Computed values

| formula | space group | functional | result |
|---|---|---|---|
| CdF12Rb2Zn3 | R-3m | r2SCAN meta-GGA | Cd atomic magnetic moment μ(Cd) 0.04 μB; Zn atomic magnetic moment μ(Zn) 0.22 μB |
| NiPd9Ta2 | P4/mmm | r2SCAN meta-GGA | Fermi-level density of states g(E_F) in the presence of SOC 0.31 per eV per atom |
| CSnTi2Zr | P4/mmm | r2SCAN meta-GGA | ε′(633 nm) 9.2; imaginary part of the dielectric function at 633 nm 18 |
| AuBa2Pd2 | C2/m | r2SCAN meta-GGA | volume 28.9 Å³ per atom |
| CoNi2 | C2/c | r2SCAN meta-GGA | Bader partial charge averaged over Co sites 0.17 e; Bader partial charge averaged over Ni sites -0.09 e |
| LaN3Ni | C2/m | r2SCAN meta-GGA | m_e* along b 1.0 m_0; electron effective mass along c 1.1 m_0; effective mass of electrons normal to the (100) plane 14 m_0 |
| KRbTe5 | Cm | r²SCAN+rVV10 | formation energy from the elements -0.63 eV per atom |
| Mg5Y2 | Ibam | r2SCAN meta-GGA | average Bader volume per Y atom 23.8 Å^3; average Bader volume per Mg atom 27.2 Å^3 |